NiPt<sub>2</sub>Ta (Pmmn) / DFT-PBEsol (remark: without LO-TO splitting) / maximum zone-center phonon frequency (no LO-TO splitting): 209 cm-1
ZnMn<sub>3</sub>Ge<sub>2</sub> (P6/mmm), on the lattice of Mn3SnGe2 / HSE03 / calculated electronic band gap: 0.0 eV
MnCoFe (Pnma), +1% uniaxial strain along [010] / DFT-r2SCAN / unit cell dimension a: 4.235 angstrom / lattice parameter b: 3.903 angstrom / c-axis lattice parameter: 7.306 angstrom / crystal density: 9.336 g/cc / mean nearest-neighbour distance: 2.402 angstrom / shortest Fe–X distance (X in the first shell): 2.397 angstrom
CoCr<sub>2</sub>Ge (P4/mmm) / rVV10 (remark: doubtful: the cell is unstable against strain in DFT) / elastic stiffness c11: 224.3 GPa / elastic stiffness c12: 263.6 GPa / elastic stiffness c13: 162.8 GPa / elastic stiffness c33: 310.1 GPa / elastic stiffness c44: 104.3 GPa
RhAgCuAl5 (P3m1) / MS-PBEl / heat of formation: -0.4 eV/atom
Rh<sub>3</sub>Cr<sub>2</sub> (I4/mmm), +2.25% shear strain between [110] and [001] / DFT-PBEsol / DOS near E<sub>F</sub> (about ±0.2 eV): 0.970 states/eV per atom / strain energy per atom: 3.637 meV atom⁻¹ / shearing stress (τ): 4.066 GPa
FeTiAs (P-62m) / PET-OMat-S (machine-learned potential) / G<sub>Hill</sub>: 59.04 GPa / Young's modulus E in the Hill approximation: 153.8 GPa / elastic stiffness c11: 186.8 GPa / elastic stiffness c12: 55.42 GPa / elastic stiffness c13: 137.2 GPa / elastic stiffness c33: 238.5 GPa
Ag6CdGa (P4/mmm) / WC / bulk elastic modulus: 116 GPa
NiVAs (Pnma), +3% uniaxial strain along [100] / DFT (LDA) / DOS near E<sub>F</sub> (about ±0.4 eV): 0.722 states/eV per atom
CaRbSbBr<sub>6</sub> (P-31m) / DFT-HSE06 / relative energy E<sub>rel</sub> (reference: P312 ordering): 70.27 meV atom⁻¹
WV<sub>2</sub>Si<sub>6</sub> (C222) / DFT-PBEsol / lowest zone-centre optic mode frequency (negative when imaginary): 157.0 cm-1
W<sub>2</sub>Mo<sub>3</sub>HfN<sub>6</sub> (P3m1) / DFT-HSE06 / DOS near E<sub>F</sub> (about ±0.4 eV): 0.304 states/eV per atom